{"compound": "diffusion of the Co vacancy along the coincidence interface of B20 CoSi(001) with Ti(0001)", "system": "domain matching at 6:15 surface unit cells, 0° twist, Ti carrying strains of 3.4% and -0.5%", "method": "RPBE", "remark": "the same calculation in r2SCAN missed its lab check; an idealized interface; metastable, as the host can rebuild around the defect; not relaxed in its magnetic state; the saddle's electronic state is unsure; the interface was relaxed in a higher electronic state", "migration barrier in the easiest direction minus the bulk's [eV]": -0.65, "migration barrier in the easiest direction minus the bulk's, plus the segregation energy [eV]": -0.98}